Calculated properties

| crystal | system | functional | remark | nuclear quadrupole coupling constant C_Q of ¹⁷O [MHz] |
|---|---|---|---|---|
| amorphous In-Ga oxide (In:Ga = 1:1) | O atom (bonded to 3 In and 1 Ga; to 2 In and 1 Ga without the defect; 2.74 Å from the defect) at interstitial H (charge -1; as H on metal; nearest metals Ga at 1.5 Å, Ga at 1.7 Å, Ga at 2.9 Å, In at 3.0 Å and In at 3.3 Å) | HSE06 on r2SCAN geometries | such values missed their lab check; a learned potential made the glass; usually not the lowest form at this charge | 2.20 |